Computed values

[MACE-MPA-0 (machine-learned potential)] Zn2CuCdO4 (P2/m, No. 10): lowest zone-centre optic mode frequency (negative when imaginary) = -141.3 cm^-1
[r²SCAN] Fe4TiHf3 (P4/mmm, No. 123): lowest zone-centre optic mode frequency (negative when imaginary) = 63.15 cm^-1
[EAM (force field)] Ni5PtCoFe (Pmm2, No. 25): lowest zone-centre optic mode frequency (negative when imaginary) = 116.2 cm^-1
[PET-OMat-S (machine-learned potential)] H4NiNBr3 (P6_3, No. 173): lowest zone-centre optic mode frequency (negative when imaginary) = -68.41 cm^-1
[PET-OMat-S (machine-learned potential)] TaMg2N3 (Cmce, No. 64): lowest zone-centre optic mode frequency (negative when imaginary) = -168.5 cm^-1
[HSE06+D3] CO2 phase III, at 6 GPa: lowest zone-centre optic mode frequency (negative when imaginary) = 99.91 cm^-1
[MACE-MPA-0 (machine-learned potential)] NaSc2NbO6 (R3): lowest zone-centre optic mode frequency (negative when imaginary) = 140.5 cm^-1
[BEEF-vdW] Pt2MoW (Cmmm, No. 65): lowest zone-centre optic mode frequency (negative when imaginary) = 43.55 cm^-1
[PET-OMAD-S (machine-learned potential)] Hg2ZrSb (I-4m2, No. 119): lowest zone-centre optic mode frequency (negative when imaginary) = 51.49 cm^-1
[r²SCAN+D3(BJ)] C8H28F6N2O4V2 (P-1), at 0.5 GPa: lowest zone-centre optic mode frequency (negative when imaginary) = 47.40 cm^-1
[SevenNet-0 (machine-learned potential)] RuYCa2O6 (C2/m, No. 12) (remark: not the ground state): lowest zone-centre optic mode frequency (negative when imaginary) = 68.93 cm^-1
[LDA] ScZnAlSn (Pmmm): lowest zone-centre optic mode frequency (negative when imaginary) = 104.5 cm^-1
[GGA-PBEsol] AlNaSi (P4/nmm, No. 129), +2% biaxial strain in the (001) plane: lowest zone-centre optic mode frequency (negative when imaginary) = 102.5 cm^-1
[HSE] CdRuBa2N (P4/mmm, No. 123): lowest zone-centre optic mode frequency (negative when imaginary) = 16.69 cm^-1
[LDA] TlCs2Cl5 (I4mm, No. 107): lowest zone-centre optic mode frequency (negative when imaginary) = 32.44 cm^-1
[PET-MAD-S 1.6 (machine-learned potential)] AuAgCs2Te2 (P-6m2, No. 187): lowest zone-centre optic mode frequency (negative when imaginary) = 29.44 cm^-1